When a Cl atom (bonded to Nb; accepting 2 H bonds from N; one of 5 alike) of intact adsorbed NbCl5 on β-Si3N4(0001) with 6.0 NH2 and 6.0 NH per nm² (coverage 0.67 per nm²) is calculated with r²SCAN+rVV10, the d_Cl-Nb is 2.35 angstrom, the d_min(H···A) for H-bonds accepted from N is 2.38 angstrom and the height along the surface normal, measured from the adsorbate-free slab's topmost heavy atom is 2.3 angstrom.